First-principles data

RPBE run on Re diffusion along the (10-11)[1-210] symmetric tilt grain boundary in hcp Ru (remark: the same calculation in r2SCAN missed its lab check) finished: energy difference between substitutional Re and the most stable state of Re there = 0.00 eV, energy difference between the substitutional Re–vacancy pair on Ru sites and the most stable state of Re there = 1.84 eV